Simulation summary

Q: What does ωB97M-V/SMD//B3LYP-D4 with no outer waters give for [InCl2(OH)(H2O)3] in water (singlet state, octahedral geometry)?
A: The Wiberg bond index (WBI) between In and Cl is 0.64, the Wiberg bond order of the In–hydroxide bond is 0.54, the lowest Wiberg index between indium and an aqua ligand is 0.22 and the highest Wiberg bond index (WBI) between In and a coordinated water molecule is 0.24.